Pb2Sn2S2TeSe (Pmm2) was studied in LAK (remark: doubtful: it includes the strain energy of another functional's geometry), where its heat of formation equals -0.48 eV per atom.
Mg3ZnO4 (Cm) was studied in DFT-LDA, where its heat of formation equals -2.46 eV per atom.
ZrNbNi2 (Pm) was studied in DFT-LDA (remark: doubtful: it includes the strain energy of another functional's geometry), where its heat of formation equals -0.30 eV per atom.
moncheite (PtTe2) was studied in DFT-LDA, where its heat of formation equals -0.42 eV per atom. Experimentally, it has a formation enthalpy of -14 kcal/mol, or -0.202 eV/atom (298 K).